First-principles data

According to LDA, TaMo2WS8 in Imm2 (remark: doubtful: it includes the strain energy of another functional's geometry) has an energy of mixing ΔE_mix (reference states: TaMoS4 and MoWS4, both in space group P-6m2) of -1.675 meV per atom.